Computed values

Crystal & Space group & Theory & V/N [Å³ per atom] \\
\hline
Mg6IrAg2 & P-3m1 & PBEsol & 18.1 \\